Calculated properties

With r2SCAN+rVV10, we obtain for a single Ag adatom on Al(111) under 1.5% of biaxial tension a distance to the nearest Al atom (at its lowest site) of 2.57 Å, a height above the clean surface's outermost atom (at its lowest site) of 1.92 Å, a Bader charge (at its lowest site) of -0.94 e, a magnitude of its Hirshfeld spin moment (at its lowest site) of 0.00 μB and an energy in the hcp hollow less that in the fcc hollow of 0.022 eV.